Ag3AsSe4 [P-43m]; r2SCAN meta-GGA; mean atomic volume: 26 Å3/atom
MoSi2 [P4/mmm]; SevenNet-l3i5 (machine-learned potential); lowest zone-center optical phonon frequency (negative if imaginary): 206.6 cm-1
MgNi2In [P4/mmm]; DFT-LDA (remark: doubtful: it includes the strain energy of another functional's geometry); formation energy per atom: -0.2 eV/atom
ordered BaSe0.25Te0.75 [Cmmm, orthorhombic], +1.6% (001) biaxial strain, out-of-plane dimension fixed; revM11; computed E_gap: 6.8 eV